Computed values

bare Ru(0001), surface Ru atom (bonded to 9 Ru, and to Zr of the adsorbate; 0.1 Å below the adsorbate-free surface's top heavy atom) beside intact adsorbed ZrCl4, coverage 0.99 per nm² by RPBE ΔSCF on r²SCAN+rVV10 geometries (remark: its lab check passed, but had no case like this) => core-level Ru 3d5/2 binding energy (from the Fermi level, calibrated to one measured line) 279.53 eV, core-level Ru 3d5/2 binding-energy shift (relative to the substrate's own line) -0.46 eV